- cubic Ca2SiGeO6 [Fm-3m]: rigid-ion Morse (force field) volume 10.1 Å³/atom
- Ti7Nb3, (100) film, about 13 Å thick (on the ordered crystal's own axes), with Zr for the outermost Ti: HSE06 work function 3.45 eV
- tetragonal GaAuBa4 [P4/mmm], La_Ba (next to 5 Ba and 4 Ga), 1/16 substitution: HSE06 density of states within about 0.4 eV of the Fermi level 0.832 states/eV per atom
- monoclinic Ga6As5Sb [Pm], neutral Cu_i, 48-atom host supercell, chemical potentials taken from the elemental phases: r2SCAN+D3(BJ)-ATM (remark: doubtful) formation energy 2.00 eV
- trigonal InBP2 [P3m1], (11-20) surface, film thickness 3.6 Å: r2SCAN+SOC electron affinity 4.20 eV
- monoclinic NiBa2B2O6 [C2/m], (100) surface, film thickness 12.3 Å: PBEsol largest spin moment on one atom 1.587 μB
- VNbO4 [P2/c]: vdW-DF2 largest spin moment on one atom 1.737 μB
- trigonal GaB3N3P [P3m1], (11-20) surface, film thickness 5.8 Å: PBEsol ionization potential 4.89 eV
- tetragonal Cu4YP2 [P42/mnm], (001) surface, film thickness 7.5 Å: HSE06 work function 3.64 eV
- epsilon-Al8Fe5, Hg_Al (11-fold site), 1/16 substitution: HSE06 density of states within about 0.4 eV of the Fermi level 0.276 states/eV per atom, spin polarisation near the Fermi level -4.48 %, net spin moment of the cell 23.77 μB, largest spin moment on one atom 3.029 μB
- triclinic CuFeK2C6N6 [P-1], neutral V_K, 32-atom supercell: DD-RSH-CAM (remark: doubtful) calculated widest gap near the Fermi level 3.928 eV
- rhombohedral Cu6Au8Ag [R-3]: PBEsol calculated band gap 0.00 eV
- tetragonal Ga5P4As [I-4m2], (100) surface, film thickness 7.8 Å: HSE06 mean distance to the nearest neighbour 2.347 Å, distance between the film's outermost nuclei 6.405 Å, shortest distance between two atoms 2.325 Å
- orthorhombic InCaSrN [Cmcm], Pb_Ca, 1/8 substitution: PBEsol density of states within about 0.4 eV of the Fermi level 0.331 states/eV per atom
- orthorhombic HHgOF [P212121], Zn_Hg, 1/8 substitution: HSE06+D3(BJ) substitution energy -2.48 eV
- chalcopyrite copper indium sulfide, Bi_In, 1/8 substitution: SOGGA11 (remark: doubtful: it includes the strain energy of another functional's geometry) substitution energy 1.39 eV